| Crystal | System | Method | Remark | Result |
|---|---|---|---|---|
| otherwise H-covered Si(001)-(2×1) with SB steps (nonrebonded) | reaction GeH4(g) → GeH3* + H* (dissociative adsorption) at two neighbouring atoms of a step's edge (bare Si and bare Si), A = 4.73 nm² per surface cell | rev-vdW-DF2//r2SCAN+rVV10 | r2SCAN+rVV10 missed its lab check on barriers; a spin crossing wasn't calculated | ΔE‡ (from the adsorbed state) -0.08 eV; ETS relative to separated reactants -0.29 eV; activation energy for the back reaction 2.12 eV; overall barrier height, largest energy difference between any state and a later, higher one 0.00 eV |
| SiO2(101) surface (α-cristobalite) bearing 4.9 OH/nm² as single silanols | reaction O-H* + SiMe3(NMe2) + MeNH2 → O-SiMe3* + HNMe2 + MeNH2 (first ligand exchange), A = 1.63 nm² per surface cell | ωB97M-V//r2SCAN+rVV10 with a CCSD(T) cluster correction | r2SCAN+rVV10 missed its lab check on barriers; a higher saddle may lie on the way; a lower path may exist | ΔE‡ (from the adsorbed state) 1.15 eV; ETS relative to separated reactants -0.57 eV; reverse barrier from the adsorbed products 0.94 eV |